First-principles data

## ScGaO3 [R3c]
HSE03 results
computed band gap E_g: 5.40 eV

## half-Heusler NiMnAs
DFT-r2SCAN results
computed band gap E_g: 0.00 eV

## BiBr₃ [P-31m], 2D sheet, 2 layers thick
PBE+D3 results
computed band gap E_g: 2.85 eV

## ZnTiTe₄ [P2/m]
DFT (LDA) results
computed band gap E_g: 0.00 eV